First-principles data

GaIn2N3 [I-4m2], (100) face, 6.9 Å slab; HSEsol; theoretical smallest direct gap: 1.418 eV
AuNa3O [Pm-3m]; PBEsol; bulk modulus: 35 GPa
Hf4N5Zr [Immm], (010) face, 9.0 Å slab; PBEsol; work function: 2.27 eV
O4TiW [Pmma], (100) face, 3.9 Å slab; r2SCAN; density of states within about 0.2 eV of the Fermi level: 0.152 states/eV per atom